Compound	Symmetry	Method	Mean atomic volume [Å³/atom]
Pt1 Ru1 W1	#129	HSE06	14.7